Sn7PbO12 (P1); PBEsol (remark: doubtful); static εr 23.1
PbB2GeO6 (R-3); PBEsol; static εr 16.3